DFT results

According to HSE06@PBE, gamma-Y2Si2O7 [P21/c] has a calculated band gap of 6.83 eV.